{"compound": "α-cristobalite SiO2(101) slab bearing 4.9 single silanols (≡Si-OH) per square nanometer of surface", "system": "band of the C-C stretch of CH3 bonded to C (mixed with the rock of CH3 bonded to C; the higher in wavenumber of 2 such; 2 modes per cell) at the reacting site after the step O-SiMe3* + [AlMe2(OiPr)]2 → O-Al2Me3(OiPr)2* + SiMe4 (earlier: SiMe3(NMe2) binds at O-H and loses NMe2 as HNMe2), in-plane cell area of 1.6 nm²", "method": "r2SCAN+rVV10", "remark": "such values missed their lab check in r2SCAN+rVV10; the product may have lower forms", "intensity-weighted mean harmonic frequency [cm^-1]": 1163, "harmonic vibrational frequency upon H-to-D isotopic substitution [cm^-1]": 919}